Calculations on a dilute Ni solute in ScTi2N3 in Immm with DFT-r2SCAN (remark: it replaces Ti) yield an enthalpy of solution at saturation of 1.37 eV, a ΔV of -0.2 Å³ per solute atom and a magnetic moment m of the solute of 1.5 Bohr magnetons.
Calculations on a dilute Sc dopant in La9Ru4In5 in I4/mmm with DFT-r2SCAN (remark: it replaces La) yield an enthalpy of solution at saturation of 0.82 eV and a ΔV of -9.4 Å³ per solute atom.
With DFT-r2SCAN, we obtain for a dilute Y dopant in B2 ScAl (remark: it replaces Sc) an enthalpy of solution at saturation of 0.31 eV, a ΔV of 8.6 Å³ per solute atom and a binding energy Eb of the most strongly bound adjacent solute–vacancy pair of 0.09 eV.
With DFT-r2SCAN, we obtain for a dilute As solute in Nb4CuSi in P4/mcc (remark: it replaces Cu) an enthalpy of solution at saturation of -0.66 eV and a ΔV of 2.6 Å³ per solute atom.
With DFT-r2SCAN, we obtain for a dilute Si dopant in MnCu3 in Pm-3m (remark: it replaces Cu) an enthalpy of solution at saturation of 0.24 eV, a ΔV of -0.8 Å³ per solute atom and a magnetic moment m of the solute of 0.1 Bohr magnetons.
With DFT-r2SCAN, we obtain for a dilute La dopant in CaPdIn in Pnma (remark: it replaces Ca) an enthalpy of solution at saturation of 0.00 eV and a ΔV of 4.7 Å³ per solute atom.
Calculations on a dilute As solute in Ni3PtSi4 in P21/m with DFT-r2SCAN (remark: it replaces Si) yield an enthalpy of solution at saturation of 0.72 eV and a ΔV of 3.7 Å³ per solute atom.
Calculations on a dilute Al dopant in Ni2HfSb in P6_3/mmc with DFT-r2SCAN (remark: it replaces Sb) yield an enthalpy of solution at saturation of 0.46 eV and a ΔV of -5.1 Å³ per solute atom.